AgMnF9 (space group No. 147) by r²SCAN+rVV10 => formation energy -1.6 eV per atom
Ca13Cd4O17 (space group P4/mmm) by DFT-r2SCAN => formation energy -2.7 eV per atom
NaLa2CoZnB (space group No. 129) by r²SCAN+rVV10 => formation energy -0.3 eV per atom
BaSnN2 (space group No. 129) by DFT-HSE06 => formation energy -0.2 eV per atom
NaLa2Th2B (space group No. 164) by DFT-r2SCAN => formation energy 0.0 eV per atom
Ti2Ir2Au2Al (space group No. 38) by DFT-r2SCAN => formation energy -0.8 eV per atom
Zn4ScTe6 (space group No. 164) by DFT-r2SCAN => formation energy -0.7 eV per atom
Ni3CrO4(SeO4)2 (space group No. 2) by r²SCAN+rVV10 => formation energy -1.2 eV per atom
Hf3ZrO8 (space group No. 111) by DFT-r2SCAN => formation energy -3.8 eV per atom
AlV2O6F·2H2O (space group No. 12) by r²SCAN+rVV10 => formation energy -2.2 eV per atom
Rb2Zn2HfS5 (space group Cmcm) by DFT-r2SCAN => formation energy -1.4 eV per atom
ZnFe2(SeO4)4 (space group No. 2) by r²SCAN+U => formation energy -1.0 eV per atom
LuCuZn2O4 (space group No. 166) by DFT-r2SCAN => formation energy -2.1 eV per atom
TaN (space group No. 12) by DFT-r2SCAN => formation energy -1.2 eV per atom [experiment: TaN (phase not stated): formation enthalpy -59 kcal/mol (298 K)]
GeO2 (space group No. 141) by DFT-HSE06 => formation energy -1.6 eV per atom [experiment: GeO2 (phase not stated): formation enthalpy -580 kJ/mol (298 K)]
ZnF2 (space group No. 11) by DFT-HSE06 => formation energy -2.4 eV per atom [experiment: ZnF2 (P42/mnm): formation enthalpy -764.4 kJ/mol (298 K, fluorine bomb calorimetry)]
Zr36Cd18N19 (space group No. 156) by DFT-r2SCAN => formation energy -1.1 eV per atom
Ba2Ni2Sn3Sb (space group No. 51) by DFT-r2SCAN => formation energy -0.6 eV per atom
NaCdInI3Br (space group No. 62) by DFT-r2SCAN => formation energy -1.0 eV per atom
K4BaO(CN2)2 (space group No. 12) by DFT-r2SCAN => formation energy -0.9 eV per atom
Sc2ZrTi2C4 (space group No. 12) by DFT-r2SCAN => formation energy -0.8 eV per atom
BiSi3Te6 (space group No. 12) by r²SCAN+rVV10 => formation energy -0.1 eV per atom
Y4ZrSi3 (space group No. 140) by DFT-r2SCAN => formation energy -0.7 eV per atom
Ta16CuGe4C8Se8 (space group R3m) by DFT-r2SCAN => formation energy -0.7 eV per atom